DFT results

reaction Ru(cymene)(tmm)* → Ru(cyclo[C(CH(CH3)2)CHCHC(CH2)CHCH])(tmm)* + H* on Ru(0001) precovered with 7.5 NH per nm², 1.59 nm² cell, cymene: p-cymene, tmm: trimethylenemethane by rev-vdW-DF2 (remark: this method missed its lab check on clean surfaces' barriers; the layer has a lower arrangement that the search missed; it binds differently on the clean surface) -> change in apparent activation energy relative to the clean surface, both measured from the gas phase 1.24 eV
decomposition of surface-bound IrH(CO)4 to surface-bound Ir(CO)4 and H on Ir(111) with 7.8 coadsorbed O atoms per nm², A = 1.03 nm² by RPBE//rev-vdW-DF2 (remark: the layer rearranges into a higher form than its reference, and a lower one may exist; the clean surface's value is doubtful) -> change in apparent activation energy relative to the clean surface, both measured from the gas phase 2.46 eV